Computed values

With r2SCAN, we obtain for a neutral Cu vacancy in monoclinic Cu3POSe3 [Cm] a change in total cell magnetization due to one vacancy of 0.00 μ_B.

With r2SCAN, we obtain for a neutral O vacancy in orthorhombic Lu2Zn4HfO4S5 [C222] a change in total cell magnetization due to one vacancy of 0.00 μ_B.

With r²SCAN+rVV10, we obtain for a neutral Te vacancy in orthorhombic BaLuAgTe3 [Cmcm] a change in total cell magnetization due to one vacancy of 0.00 μ_B.

With r²SCAN+rVV10, we obtain for a neutral Ag vacancy in cubic Ba2AgSb [Fm-3m] a change in total cell magnetization due to one vacancy of 0.88 μ_B.

With r²SCAN+rVV10, we obtain for a neutral Te vacancy in rhombohedral Sr6Mg2As2Te5 [R-3m] a change in total cell magnetization due to one vacancy of 0.00 μ_B.

With r²SCAN+rVV10, we obtain for a neutral S vacancy in monoclinic InSbS4 [P2/m] a change in total cell magnetization due to one vacancy of 0.00 μ_B.

Calculations on a neutral O vacancy in monoclinic Ni2Co3O8 [C2/m] with r2SCAN yield a change in total cell magnetization due to one vacancy of 2.31 μ_B.

Calculations on a neutral S vacancy in Ca4Mg2Sb2S3 [P-3m1] with r²SCAN+rVV10 yield a change in total cell magnetization due to one vacancy of 0.00 μ_B.